First-principles data

Crystal, Space group, Case, Method, Remark, Workfunction [eV]
orthorhombic Pd₂In, Pnma, "(010) surface plane, 4.2 Å thin film", DFT-PBEsol, "doubtful: the cells may differ in a second way, such as a distortion that only some of them made, so their differences needn't come from the stated change", 4.55
tetragonal SrMg₂InGe, I4mm, "(100) surface plane, 4.5 Å thin film", HSEsol, -, 3.10
tetragonal NbCuAl, I4mm, "(100) surface plane, 7.2 Å thin film", BEEF-vdW, -, 4.16
TiAl₃, -, "(111)-oriented film, t ≈ 11 Å, outermost Al atoms replaced with Pt", DFT-PBEsol, -, 4.50
tetragonal SrPt₂GaGe, P4/nmm, "(100) surface plane, 4.3 Å thin film", TM, -, 3.15
orthorhombic LaNi₂Zn₅, Immm, "(010) surface plane, 10.8 Å thin film", r²SCAN+rVV10, -, 3.90
YTi₂Ir₂, -, "(100)-oriented film, around 8 Å in thickness, indices relative to the ordered structure's axes, outermost Ir exchanged for Pt", DFT-PBEsol, -, 3.88
orthorhombic Mg₂Ir₂Al, Immm, "(010) surface plane, 8.3 Å thin film", DFT-r2SCAN, -, 3.96
Hf₅In₃, -, "(110)-oriented film, parent-cubic {100} orientation, with a thickness of about 11 Å", WC, -, 3.68
tetragonal CaScTaIr₂, I4̄m2, "(100) surface plane, 8.7 Å thin film", DFT-PBEsol, -, 3.55
WRu4Al3, I4/mmm, "(100) surface, 8.5 Å film", DFT-r2SCAN, -, 4.87
monoclinic VPt₄Pd₂, C2/m, "(100) surface plane, 8.6 Å thin film", optB86b-vdW, -, 5.10
tetragonal ScPt₂In, P4/mmm, "(110) surface plane, 17.0 Å thin film", r²SCAN+SOC, -, 4.29
tetragonal ordered Ba₀.₅Ca₀.₅, P4/nmm, "(101) surface plane, 8.3 Å thin film", DFT-r2SCAN, -, 2.56
monoclinic LaAu₃Ge, Cm, "(010) surface plane, 6.5 Å thin film", DFT-r2SCAN, -, 3.67
WMoS3Se, -, "As substituting for S (site 2 of 3) in a sheet, 5.56% As", DFT-PBEsol, doubtful, 5.47